Task: estimate the PBEsol result for orthorhombic nickel tin antimonide Ni₃Sn₂Sb [Cmcm].
Answer: E_form -0.34 eV atom⁻¹

Q: What does PET-OMAD-S (machine-learned potential) give for orthorhombic sodium thallium gold iodide NaTlAu₂I₄ [I222] (remark: doubtful: it relaxed to a cell whose proportions differ from the given one's by over 8%)?
A: The E_form is -0.55 eV atom⁻¹.

Task: estimate the PBEsol result for rhombohedral Ta₅Ge₂C₃ [R3̄m].
Answer: E_form -0.57 eV atom⁻¹

Task: estimate the PET-OMAD-S (machine-learned potential) result for tetragonal Al₃Ga₂N₄P [I4̄m2].
Answer: E_form -0.95 eV atom⁻¹